Calculations on the (100) surface of PtPd6Au2 (space group C2/m) (16.7 Å film) with DFT (LDA) yield a work function Φ of 5.25 eV.